DFT results

| formula | space group | case | method | result |
|---|---|---|---|---|
| IGZO | P2/m, #10 | zinc divacancy (V_Zn–V_Zn), Ga and Zn ordered in rows, charge -1, spin 1/2, about C1 symmetry, nucleus: In with 5 O at 2.09 to 2.18 Å, 3.23 Å from the atom with the most spin | hybrid DFT (HSE06) | quadrupolar coupling constant CQ of ¹¹⁵In 273 MHz; EFG asymmetry parameter η 0.57; net unpaired spin inside the atomic Voronoi polyhedron 0.002 electrons |
| bixbyite In2O3 | Ia-3 | F on O's site next to N on O's site, charge +1, spin 1/2, about C1 symmetry, nucleus: In with 5 O at 2.13 to 2.26 Å and 1 N at 2.20 Å, 2.2 Å from the atom with the most spin | DD-PBE0 on HSE06 geometries | quadrupolar coupling constant CQ of ¹¹⁵In -86.7 MHz; net unpaired spin inside the atomic Voronoi polyhedron -0.006 electrons |